First-principles data

BaEuSiS4 [P21/m] by r²SCAN+rVV10 → splitting between the top valence band and the next same-spin band 0.00 eV, ΔE to VB top of opposite spin 2.56 eV
monoclinic PdRhF6 [P2_1/c] by DFT-r2SCAN → splitting between the top valence band and the next same-spin band 0.04 eV
LiLa2WO6 [P21/c] by r²SCAN+U → splitting between the top valence band and the next same-spin band 2.41 eV
orthorhombic CeB2O4F [Pbca] by r²SCAN+U → splitting between the top valence band and the next same-spin band 0.00 eV, ΔE to VB top of opposite spin 2.95 eV
trigonal KNi(SO4)2 [P-3] by r²SCAN+U → splitting between the top valence band and the next same-spin band 0.16 eV
Zn2Co3O8 [P-1] by r²SCAN+U → splitting between the top valence band and the next same-spin band 0.08 eV
monoclinic Li2FeAlO4 [Pc] by r²SCAN+U → splitting between the top valence band and the next same-spin band 0.02 eV
monoclinic Ba3MgMo2O9 [C2] by r²SCAN+U → splitting between the top valence band and the next same-spin band 0.08 eV